{"compound": "GaSbO4", "space_group": "P2/c", "method": "OFR2", "average electron effective mass [m_0]": 0.20}
{"compound": "Zn3HgTeS3", "space_group": "Cm, No. 8", "method": "PBEsol", "remark": "doubtful: the gap is so narrow that the bands may be inverted", "average electron effective mass [m_0]": 0.09}
{"compound": "In3BP3Sb", "space_group": "Amm2, No. 38", "method": "r2SCAN", "average electron effective mass [m_0]": 0.08}
{"compound": "SiBiS3", "space_group": "P-31m, No. 162", "method": "rVV10", "average electron effective mass [m_0]": 0.40}
{"compound": "ordered RuGe0.25Si0.75", "space_group": "R3, No. 146", "method": "r2SCAN", "remark": "doubtful: the gap is so narrow that the bands may be inverted", "average electron effective mass [m_0]": 1.15}
{"compound": "Zn3Hg3S4Se2", "space_group": "P3m1, No. 156", "method": "r2SCAN", "average electron effective mass [m_0]": 0.08}
{"compound": "Y2InAlN4", "space_group": "P3m1", "method": "WC", "average electron effective mass [m_0]": 0.17}
{"compound": "Pb2CdI6", "space_group": "C2/m, No. 12", "method": "rVV10", "average electron effective mass [m_0]": 0.35}
{"compound": "Ba3GeO5", "space_group": "P-43m, No. 215", "method": "PBEsol", "average electron effective mass [m_0]": 0.40}
{"compound": "YLiOS", "space_group": "P4/nmm, No. 129", "method": "mTASK", "average electron effective mass [m_0]": 0.49}
{"compound": "CaBeZnTe3", "space_group": "P3m1", "method": "HSE06", "average electron effective mass [m_0]": 0.17}
{"compound": "YHBrI", "space_group": "P63mc", "method": "r2SCAN+D3(BJ)", "average electron effective mass [m_0]": 0.92}
{"compound": "GaIn2BP3Sb", "space_group": "Amm2, No. 38", "method": "PBEsol", "remark": "doubtful: the gap is so narrow that the bands may be inverted", "average electron effective mass [m_0]": 0.08}
{"compound": "Rb2TeO4", "space_group": "I4/mmm", "method": "HSE06", "average electron effective mass [m_0]": 0.65}
{"compound": "InHgCsCl6", "space_group": "P312, No. 149", "method": "PBEsol", "average electron effective mass [m_0]": 0.64}
{"compound": "AuScO2", "space_group": "R-3m, No. 166", "method": "PBEsol", "remark": "doubtful: two programs disagree under PBEsol", "average electron effective mass [m_0]": 0.36}
{"compound": "TiSrBr6", "space_group": "R-3m, No. 166", "method": "PBEsol", "average electron effective mass [m_0]": 2.46}
{"compound": "CuSr2LiSb2", "space_group": "P-6m2, No. 187", "method": "vdW-DF-C09", "average electron effective mass [m_0]": 0.30}
{"compound": "La2In2O2Se3S", "space_group": "Pmc21", "method": "HISS", "average electron effective mass [m_0]": 0.38}
{"compound": "MgRbSbI6", "space_group": "P312, No. 149", "method": "AM05", "average electron effective mass [m_0]": 1.51}
{"compound": "Al2B4N3P3", "space_group": "C222, No. 21", "method": "PBEsol", "remark": "doubtful: the gap is so narrow that the bands may be inverted", "average electron effective mass [m_0]": 0.20}
{"compound": "Na2LiSb", "space_group": "F-43m", "method": "vdW-DF-cx", "average electron effective mass [m_0]": 0.27}
{"compound": "PtSr2Se", "space_group": "P4/mmm, No. 123", "method": "GLLB-SC", "average electron effective mass [m_0]": 0.26}
{"compound": "LuLaCsF7", "space_group": "Amm2, No. 38", "method": "r2SCAN", "remark": "doubtful: two programs disagree under PBEsol", "average electron effective mass [m_0]": 0.74}